First-principles data

According to DD-r2SCAN, N incorporated on the O sublattice in rutile GeO2 (P4_2/mnm) (net spin 0 μB at charge +3 and 1 μB at charge +2) (remark: it has rearranged away from the named sites; one charge is never the lowest (negative U); the same atoms are lower as another defect; a lower electronic state was found; such values missed their lab check) has a relaxation energy (charge +3, from the geometry of charge +2) of 2.25 eV.
At the rev-vdW-DF2 level, an ordered monolayer of the alcohol C18H38O (R-OH → RO* + ½ H2, R = octadecyl) on bare Au(111) surface (remark: not checked against measurements; without the herringbone reconstruction; a small difference, which magnifies errors) shows a reaction energy per added molecule (on going from 3.92 to 4.58 per nm², negative if favourable) of -0.8 eV and a reaction energy per added molecule (on going from 4.58 to 5.49 per nm², negative if favourable) of -0.6 eV.
At the rev-vdW-DF2 level, HCO on Ru(10-15) with 1.2 dmpd nm⁻² preadsorbed (1.69 nm² cell, dmpd: 2,4-dimethylpentadienyl) shows a net Bader charge on the adsorbate of -0.85 e, a work function change on adsorption of -0.02 eV and a highest harmonic wavenumber of the adsorbate of 1926 cm-1.
At the r2SCAN on r2SCAN+rVV10 geometries level, the adsorbed product of the step O-H* + Ta(NMe2)5 → O-Ta(NMe2)4* + HNMe2 on hydroxylated wurtzite ZnO(10-10), with 3.0 terminal OH, 3.0 bridging OH and 3.0 H2O per nm² (coverage 0.75 per nm²) (remark: the product may have lower forms) shows a shift of the vacuum level by the adsorbate (relative to the adsorbate-free surface) of -0.10 eV.
At the DFT-r2SCAN level, SiGe (F-43m) with Mg replacing 1.56% of the Ge atoms (3.7×10²⁰ cm⁻³) (ordered alloy, periodic array of neutral dopants, at the undoped r2SCAN lattice, site symmetry -43m) (remark: not checked against measurements) shows a mean nearest-neighbor distance of Mg of 2.527 Å, a displacement of Mg from the lattice site of 0.00 Å, a magnetic moment per dopant of 0.84 μB and a mean nearest-neighbor distance of the replaced atom in the undoped host of 2.402 Å.
According to DD-r2SCAN, C on O's site next to Si on Hf's site in monoclinic HfO2 (P21/c) (on the O site with 4 Hf neighbours at a mean 2.20 Å, net spin 1 μB at charge -1 and 0 μB at charge -2) (remark: one charge is never the lowest (negative U)) has a mass-weighted displacement ΔQ between the charge states (-1/-2) of 2.62 amu^½ Å and a largest displacement of an atom between the charge states (-1/-2) of 0.12 Å.
According to harmonic transition-state theory on optB88-vdW//rev-vdW-DF2, the reaction Ir(acac)(CO)2* → Ir(acac)(CO)* + CO* on Ir(111) precovered with 11.2 Al per nm² (1.61 nm² cell, acac: acetylacetonate) (remark: the same calculation in rev-vdW-DF2 missed its lab check on clean surfaces' barriers; the surface itself rearranges; a bond is so stretched that an adsorbate may be little more than its pieces; the layer rearranges into a higher form than its reference, and a lower one may exist; it may split as it lands; the search may have missed a lower arrangement of the layer; a lower path, on which other bonds change too, may exist; DFT didn't follow the whole path; may be too fast, as any rise to the separated fragments isn't counted) has a log10 of the forward rate constant in s⁻¹ (200 °C) of 5.7, a log10 of the forward rate constant in s⁻¹ (300 °C) of 6.9 and a log10 of the forward rate constant in s⁻¹ (400 °C) of 7.9.
At the r2SCAN+rVV10 level, Ag on In's site in In3AlAs4 (P-43m) (an ordered alloy) shows a Bader charge of the Ag atom (defect charge -1) of 0.11 e and a Bader charge of the Ag atom (defect charge -2) of 0.07 e.